Calculated properties

Crystal	Space group	System	Method	Remark	Result
amorphous phase of InGaZnO₄ (270 K/ps quench)	-	O atom (bonded to 1 In, 1 Ga and 2 Zn; 3.09 Å from the defect) at an O vacancy holding one H (charge -1; as H on metal; the missing O was bonded to 1 In, 1 Ga and 2 Zn; nearest metals Ga at 1.7 Å, Zn at 1.9 Å, In at 2.1 Å, Zn at 2.2 Å and Zn at 3.4 Å)	r²SCAN	such values missed their lab check; a learned potential made the glass; metals trap two of the electrons, and in HSE06 such forms are almost never as stable as charge +1	quadrupole coupling C_Q of ¹⁷O 3.94 MHz; field-gradient asymmetry η 0.60
gaseous GeCl3(NC4H8)	-	name: trichloro(pyrrolidino)germane	binary-encounter-Bethe (BEB) theory on G0W0 levels//ωB97X-D3(BJ)	not checked against measurements	total electron-impact ionization cross section at 10 eV 0.0754 Å²; total electron-impact ionization cross section at 12 eV 0.379 Å²; total electron-impact ionization cross section at 15 eV 3.26 Å²; total electron-impact ionization cross section at 20 eV 9.25 Å²; total electron-impact ionization cross section at 30 eV 17.8 Å²; total electron-impact ionization cross section at 50 eV 24.6 Å²
aqueous germanium–hydrogen bond oxidation in the GeH(SiH₃)₂–H cluster model of SiGe with HO₂⁻ as the oxidizing agent	-	3 additional explicit water molecules, 1 M etchant, single-step oxidation	ωB97M-V/C-PCM//B3LYP-D4	this method missed its lab check; the change with temperature is unreliable; probably too high, as this functional overestimates saddles with a long O-O bond; ωB97M-V's barriers for Ge and SiGe are far above those from measured etch rates	log10 of the Eyring rate per bond in s⁻¹ (80 °C, 1 mol/L of etchant) -9.4
reaction MoCl₅* + H* → MoCl₄* + HCl* on Mo(321) precovered with 10.8 H per nm²	-	slab cell with a surface area of 1.11 nm²	harmonic transition-state theory on optB88-vdW//rev-vdW-DF2	the same calculation in rev-vdW-DF2 missed its lab check on clean surfaces' barriers; it may split as it lands; the barrier may be far too high, as the path may not begin at the reactant's lowest pose; the layer rearranges into a higher form than its reference, and a lower one may exist; the path's real top is probably higher; only an estimate, as no saddle converged; may be too fast, as any rise to the separated fragments isn't counted	log10 of the forward rate constant in s⁻¹ (200 °C, per site at unit coverages) -5.3; log10 of the forward rate constant in s⁻¹ (300 °C, per site at unit coverages) -1.5; log10 of the forward rate constant in s⁻¹ (400 °C, per site at unit coverages) 1.2
glassy GeS₂	-	one triplet O2 molecule, static, min.-energy site, 1 cell, d(center–nearest atom) = 3.28 Å in pristine glass, min. contact d(O···S) = 3.15 Å	r2SCAN+rVV10	a learned potential made the glass; the search can miss sites where the gas takes an electron or reacts	harmonic wavenumber of the guest with the glass held still (highest mode) 1620 cm-1; harmonic wavenumber of the guest with the glass held still (2nd highest mode) 100 cm-1; harmonic wavenumber of the guest with the glass held still (3rd highest mode) 90 cm-1; harmonic wavenumber of the guest with the glass held still (4th highest mode) 60 cm-1; harmonic wavenumber of the guest with the glass held still (5th highest mode) 50 cm-1; harmonic wavenumber of the guest with the glass held still (6th highest mode) 40 cm-1
reaction Ti(N(CH3)2)2Cl2(g) + 1/2 [AlCl3]2(g) + 5/2 H2(g) → TiAl(s) + HN(CH3)2(g) + CH3NCH2(g) + 5 HCl(g)	-	-	rev-vdW-DF2	this method missed its lab check, putting depositions too far uphill	electronic reaction energy 7.76 eV; reaction free energy with each gas at 1 bar (200 °C) 5.60 eV; reaction free energy with each gas at 1 bar (300 °C) 5.17 eV; reaction free energy with each gas at 1 bar (400 °C) 4.75 eV
zinc blende boron phosphide	F4̄3m	Ptᵢ	HSE	a lower state may be missing; a further charge may be stable; this method missed its lab check	lowest stable charge 0.00 e
hydroxylated monoclinic HfO₂(001) surface (7.6 bridging OH/nm²)	-	surface Hf atom (bonded to 7 O, and to N of the adsorbate; 1.3 Å below the adsorbate-free surface's top heavy atom) beside intact adsorbed N2H4, areal coverage of 0.95 per square nanometer	r2SCAN ΔSCF on r2SCAN+rVV10 geometries	its lab check passed, but had no case like this; its calibration, in a metal, may not carry over; less sure for a transition metal in a compound	core-level Hf 4f7/2 binding energy (from the vacuum level of the adsorbate-free surface, calibrated to one measured line) 21.63 eV